{"compound": "rhombohedral Li₃NaN", "space_group": "R3m", "method": "r2SCAN+rVV10", "total magnetic moment per atom [μB per atom]": 0.0}
{"compound": "ThMo2Si2C", "space_group": "P4/mmm", "method": "DFT-r2SCAN", "total magnetic moment per atom [μB per atom]": 0.0}
{"compound": "monoclinic TaRbO₃", "space_group": "C2/m", "method": "DFT-r2SCAN", "total magnetic moment per atom [μB per atom]": 0.0}
{"compound": "Na2Pd(CN)4", "space_group": "P-1", "method": "DFT-r2SCAN", "total magnetic moment per atom [μB per atom]": 0.0}